DFT results

| compound | case | functional | remark | harmonic wavenumber [cm-1] |
|---|---|---|---|---|
| H-terminated Si(001)-(2×1) | band of the Si-H stretch of SiH bonded to two Si (one mode per cell) at the reacting site after the step H* + H* → H2(g) (with both atoms from the first of two neighbouring top atoms that aren't dimerised (SiH-H and SiH-H); each site atom also has an outer H), supercell cross-section 2.4 nm² | rev-vdW-DF2 | the product may have lower forms | 2088 |
| low quartz (O$_{2}$Si) | B–S complex (BSi–SO), charge -1, C1 symmetry, local vibrational mode: the 2nd highest of 2, in a phonon gap | PBEsol at r2SCAN's lattice | its lab check passed, but had no case like this; may lie within the host's longitudinal optical band | 895 |